Calculated properties

ωB97X-D3(BJ) predicts that the reactant complex of the gas-phase ligand exchange ScCl3 + AlH(CH3)2 → ScHCl2 + Al(CH3)2Cl (singlet) has a scandium–chlorine distance for the bond that the reaction cleaves of 2.40 Å, a Mayer bond order of the Sc–Cl bond broken in the reaction of 0.68, an aluminum–hydrogen distance for the bond that the reaction cleaves of 1.58 Å, a Mayer bond order of the Al–H bond broken in the reaction of 0.97, a Sc-H internuclear distance for the bond formed in going from reactants to products of 4.10 Å and a Mayer bond order of the Sc–H bond formed in the reaction of 0.00.